DFT results

With r2SCAN, we obtain for Mg2SnS4 (Pnma) (at 600 K) an a-axis lattice thermal conductivity of a single 100 nm grain of 0.93 W/m-K, a lattice thermal conductivity along the b axis within a single 100 nm grain of 1.3 W/m-K and a lattice thermal conductivity along the c axis within a single 100 nm grain of 1.4 W/m-K.
Calculations on layered Li2MnO3 (C2/m) (at 600 K) with r2SCAN+U yield an a-axis lattice thermal conductivity of a single 100 nm grain of 4.8 W/m-K, a lattice thermal conductivity along the b axis within a single 100 nm grain of 4.6 W/m-K and a lattice thermal conductivity along the c axis within a single 100 nm grain of 3.1 W/m-K.